Computed values

DFT (PBEsol) predicts that Lu<sub>3</sub>N<sub>4</sub>Ti (Pm-3m) has a bulk modulus of 206 GPa.

r2SCAN meta-GGA gives CuPd<sub>2</sub>Sb (P3m1) a resistivity times mean free path, ρλ (in the basal plane) of 11.79 10⁻¹⁶ Ω m² and a resistivity times mean free path, ρλ (along c) of 22.49 10⁻¹⁶ Ω m².